Computed values

According to r2SCAN+U, Bi<sub>2</sub>ZnTiO<sub>6</sub> (I4mm) has a formation energy of -2.0 eV/atom.
At the the learned potential PET-OMATPES, at its own relaxed structure and not DFT's level, Na<sub>2</sub>VF<sub>4</sub> (Cmmm) shows a mean atomic volume of the MLFF-optimized structure of 13.71 Å³/atom, a ML-potential energy of formation for structures optimised with the same potential of -2.995 eV/atom and a machine-learned force field energy above the hull of competing phases at MLFF-optimised geometries of 29 meV per atom.
According to r2SCAN meta-GGA, AgF<sub>3</sub> (P6<sub>3</sub>22) (without spin polarization) has a calculated bandgap energy of 0.0 eV.
At the r2SCANh level, BC8N (R3m) shows a volume per atom of 6 Å³/atom.
At the r2SCAN meta-GGA level, UO2Cl2 (Pnma) shows a magnetic moment per atom of 0.0 μB/atom.
According to r2SCAN meta-GGA, Rh<sub>3</sub>TlB (Pm-3m) has a formation energy of -0.2 eV/atom.
According to r2SCAN+rVV10, LiTl<sub>2</sub>AgTe<sub>2</sub> (P-4m2) has a magnetic moment per atom of 0.0 μB/atom.
At the r2SCAN meta-GGA level, tetragonal KBiF6 (P42/mcm, No. 132) shows a magnetic moment per atom of 0.0 μB/atom.
According to r2SCAN+U, LiFeAsO<sub>4</sub> (Imma) has a crystal density of 4.71 g cm⁻³.
According to r2SCAN meta-GGA, UFeGa (P-62m) has a largest atomic magnetic moment of 2.19 μ_B, a μ_0M_s of 0.12 T and a Fermi-level spin polarization magnitude of 50 %.
At the r2SCAN+rVV10 level, Cs<sub>2</sub>PbO<sub>2</sub> (P-1) shows a calculated bandgap energy of 2.1 eV.
According to r2SCAN meta-GGA, La2ZnSi3 (P-6m2) has a magnetic moment per atom of 0.0 μB/atom.
At the PBE+U level, KNiRuO4 (P-1) shows a formation energy of -1.4 eV/atom.
According to a test of r2SCAN's magnetic order (no splitting calculated), PbCu<sub>2</sub>O<sub>3</sub> (Cmme) has an average altermagnetic spin splitting (HSE06) of 0.000 eV.
According to r2SCAN+U, K<sub>2</sub>MnF<sub>6</sub> (P-3m1) has a formation energy of -2.9 eV/atom.
At the DFT (PBEsol) level, K<sub>2</sub>SrWO<sub>5</sub> (Imm2) shows a crystal density of 4.66 g cm⁻³.
According to HSE06 hybrid DFT, Tl<sub>2</sub>BiSbO<sub>4</sub> (C2) has a calculated bandgap energy of 1.7 eV.
According to DFT (PBEsol), NaLaO<sub>2</sub> (I4<sub>1</sub>/amd) has a magnetic moment per atom of 0.0 μB/atom.
At the r2SCAN meta-GGA level, EuAlHO<sub>2</sub> (P4/mmm) shows a volume per atom of 10 Å³/atom.
At the r2SCAN meta-GGA level, ReB<sub>2</sub> (P6/mmm) shows a formation energy of 0.2 eV/atom.
According to r2SCAN meta-GGA, antiperovskite Mg<sub>3</sub>BiN has a volume per atom of 17 Å³/atom.
At the r2SCAN meta-GGA level, Li6Mg4O7 (R-3m) shows a rigidity modulus of 97 GPa and a Young's modulus of 230 GPa.
According to DFT (PBE), CrB<sub>2</sub> (Fd-3m) has a crystal density of 5.70 g cm⁻³, a decomposition energy ΔE<sub>d</sub> (compound minus competing phases) of 458 meV per atom, a cohesive energy of 5.50 eV/atom and a N(E<sub>F</sub>) of 0.53 per eV per atom. As measured, CrB2 (AlB2 type, P6/mmm) has a density of 5.16 g/cm³ (X-ray density).
At the r2SCAN meta-GGA level, Na<sub>3</sub>VO<sub>4</sub> (I-42m) shows a crystal density of 2.59 g cm⁻³, a decomposition energy ΔE<sub>d</sub> (compound minus competing phases) of 22 meV per atom and a cohesive energy of 4.73 eV/atom. In the lab, Na3VO4 (cubic) shows a density of 2.722 g/cm³.